[HSE06+D3(BJ)] a Se vacancy with added H near the interface of amorphous HfO2 on monolayer WSe2, 1.6 Å into the monolayer WSe2 from interface 1 (remark: one site in one model; not checked against measurements): binding energy (positive if bound) relative to interstitial H 0.3 Å into the monolayer WSe2 (Fermi level at mid-gap of monolayer WSe2) = -0.14 eV, binding energy (positive if bound) relative to interstitial H 0.3 Å into the monolayer WSe2 (Fermi level at the CBM of monolayer WSe2) = 0.39 eV